{"compound": "Li4NpTa3N8", "space_group": "R-3m", "method": "DFT (r2SCAN)", "on-site magnetic moment m_Np [μB]": 1.67, "on-site magnetic moment m_Ta [μB]": 0.04}
{"compound": "Ba2RhAgGa", "space_group": "P4/nmm", "method": "DFT (r2SCAN)", "hyperbolic bandwidth [eV]": 0.00, "mean ε2 over 800–2500 nm (interband only, no Drude term)": 28}
{"compound": "V2FeNiIr2Al2", "space_group": "P-4m2", "method": "DFT (r2SCAN)", "Vzz(V) [×10²¹ V/m²]": -1.04, "asymmetry parameter η of the V EFG tensor": 0.16, "V quadrupolar coupling constant CQ (absolute value) [MHz]": 1.31, "highest V NQR frequency [MHz]": 0.279, "Vzz(Fe) [×10²¹ V/m²]": 1.44, "asymmetry parameter η of the Fe EFG tensor": 0.00}
{"compound": "Lu2ZnSe4", "space_group": "Fd-3m", "method": "r2SCAN+rVV10", "calculated energy band gap [eV]": 0.61}
{"compound": "ThGa2", "space_group": "P6/mmm", "method": "DFT (r2SCAN)", "N(EF) with SOC [per eV per atom]": 0.17}
{"compound": "Ti2Au6Zn", "space_group": "C2/m", "method": "DFT (r2SCAN)", "mean Bader atomic volume of titanium [Å^3]": 9.9, "mean Bader atomic volume of gold [Å^3]": 19.9, "mean Bader atomic volume of zinc [Å^3]": 11.7}
{"compound": "V6SiC4", "space_group": "Cmcm", "method": "DFT (r2SCAN)", "3d-projected electron count per V site in the occupied bands": 3.9, "occupied V 3d band center relative to the Fermi level [eV]": -3.12, "3p-projected electron count per Si site in the occupied bands": 3.0, "occupied Si 3p band center relative to the Fermi level [eV]": -3.95, "2p-projected electron count per C site in the occupied bands": 3.3, "occupied C 2p band center relative to the Fermi level [eV]": -4.65}
{"compound": "ScMg6Ag", "space_group": "P-6m2", "method": "DFT (r2SCAN)", "bare plasma frequency ωpl [eV]": 3.45, "√⟨v_F²⟩ [×10⁵ m/s]": 4.55, "product of resistivity and mean free path [×10⁻¹⁶ Ω m²]": 20.9, "ωp,min [eV]": 3.41, "highest plasma frequency ωp in any direction [eV]": 3.53, "ρ0λ along the best axis [×10⁻¹⁶ Ω m²]": 19.8}
{"compound": "Rb2NaMn3F12", "space_group": "P-1", "method": "r2SCAN+U", "Vzz(Na) [×10²¹ V/m²]": 0.77, "asymmetry parameter η of the Na EFG tensor": 0.86, "Na quadrupolar coupling constant CQ (absolute value) [MHz]": 1.93, "highest Na NQR frequency [MHz]": 1.08}
{"compound": "V3IrN", "space_group": "Cmcm", "method": "DFT (r2SCAN)", "V–N nearest-neighbor distance [angstrom]": 1.96, "V–Ir nearest-neighbor distance [angstrom]": 2.58}
{"compound": "RbPdHCl6", "space_group": "P-1", "method": "r2SCAN+rVV10", "energy separation ΔE to the next valence band [eV]": 0.26}
{"compound": "Hf6RuZn", "space_group": "I4/mmm", "method": "DFT (r2SCAN)", "calculated energy band gap [eV]": 0.00}
{"compound": "CeTiO3Br", "space_group": "C2/m", "method": "r2SCAN+U", "μ_0M_s [T]": 0.11}
{"compound": "Cu3Au2Zn6", "space_group": "Imm2", "method": "DFT (r2SCAN)", "N(EF) with SOC [per eV per atom]": 0.23}
{"compound": "BaWN3", "space_group": "P1", "method": "DFT (r2SCAN)", "mean Bader atomic volume of barium [Å^3]": 27.1, "mean Bader atomic volume of tungsten [Å^3]": 13.2, "mean Bader atomic volume of nitrogen [Å^3]": 18.5}
{"compound": "SrB2Se4", "space_group": "P2_1/c", "method": "DFT (r2SCAN)", "energy above the hull (EAH) [meV per atom]": 20, "cohesive energy Ec [eV atom⁻¹]": 4.28, "mass density [g/cm³]": 4.51}
{"compound": "Sc2MgGaC", "space_group": "P4/mmm", "method": "DFT (r2SCAN)", "mean Bader atomic volume of scandium [Å^3]": 11.8, "mean Bader atomic volume of magnesium [Å^3]": 6.1, "mean Bader atomic volume of gallium [Å^3]": 36.9, "mean Bader atomic volume of carbon [Å^3]": 20.1}
{"compound": "LaAgAuAl2", "space_group": "I-4m2", "method": "DFT (r2SCAN)", "mean Bader atomic volume of lanthanum [Å^3]": 23.1, "mean Bader atomic volume of silver [Å^3]": 24.8, "mean Bader atomic volume of gold [Å^3]": 29.9, "mean Bader atomic volume of aluminum [Å^3]": 14.2}
{"compound": "PtSO4 (platinum(II) sulfate)", "space_group": "Ibam", "method": "r2SCAN+rVV10", "slope of Eg versus pressure [meV/GPa]": 2.5, "calculated band gap volume deformation potential [eV]": -0.09, "calculated dE_g^dir/d ln V [eV]": -0.33, "hydrostatic bulk modulus [GPa]": 37.2}
{"compound": "Rb2MgTlSb2", "space_group": "Ibam", "method": "r2SCAN+rVV10", "L* value": 66, "CIELAB a*": -2, "b*": -1, "CIELAB chroma C*": 2}
{"compound": "Ca3CuAu6Ge4", "space_group": "Imm2", "method": "DFT (r2SCAN)", "L* value": 77, "CIELAB a*": 1, "b*": 0.00, "CIELAB chroma C*": 1}
{"compound": "LaYC", "space_group": "Pmmn", "method": "r2SCAN+rVV10", "L* value": 70, "CIELAB a*": 1, "b*": -1, "CIELAB chroma C*": 2}
{"compound": "C20H20N6O8Zn", "space_group": "P-1", "method": "r2SCAN+rVV10 shifted to the HSE06 gap", "static index of refraction (electronic only)": 1.83, "high-frequency relative permittivity": 3.33, "n(589 nm)": 1.88, "long-wavelength Δn": 0.489, "birefringence at 589 nm": 0.569, "Vd": 18}
{"compound": "Cs3AcNp2Te6", "space_group": "C2/m", "method": "r2SCAN+rVV10", "effective mass of holes at 13° to the a-axis [m_e]": 0.42, "hole effective mass at 13° from the c* axis [m_e]": 2.3, "hole mass along the b-axis [m_e]": 2.4}
{"compound": "CaLaNpO6", "space_group": "P-31c", "method": "DFT (r2SCAN)", "Np–O nearest-neighbor distance [angstrom]": 2.01, "Ca–O nearest-neighbor distance [angstrom]": 2.32, "La–O nearest-neighbor distance [angstrom]": 2.46}
{"compound": "PdIn6Sn2", "space_group": "Amm2", "method": "DFT (r2SCAN)", "electronic DOS at the Fermi energy [per eV per atom]": 0.43}
{"compound": "Na2FeO3", "space_group": "P-1", "method": "r2SCAN+U shifted to the HSE06 gap", "calculated optical absorption onset relative to Eg [eV]": 0.06, "E_onset (direct absorption, α = 10/μm) [eV]": 3.02, "direct absorption coefficient at 589 nm [per μm]": 0.00, "maximum theoretical PV efficiency for a 0.5-micrometer-thick absorber (direct absorption only) [%]": 12.7}
{"compound": "La3Ag3Al", "space_group": "C2/m", "method": "DFT (r2SCAN)", "electronic DOS at the Fermi energy [per eV per atom]": 0.96}
{"compound": "RbNaSnO3", "space_group": "C2/c", "method": "r2SCAN shifted to the HSE06 gap", "static index of refraction (electronic only)": 1.73, "high-frequency relative permittivity": 2.99, "n(589 nm)": 1.76, "long-wavelength Δn": 0.044, "birefringence at 589 nm": 0.049, "Vd": 31}
{"compound": "CeSCl", "space_group": "Pbca", "method": "r2SCAN+rVV10", "μ_0M_s [T]": 0.15}
{"compound": "Tl4WF7", "space_group": "C2/m", "method": "r2SCAN+U", "calculated direct band gap [eV]": 2.14, "calculated band gap with SOC [eV]": 1.91}
{"compound": "Zr4CO", "space_group": "P2/m", "method": "DFT (r2SCAN)", "net magnetic moment μ [μB/atom]": 0.12}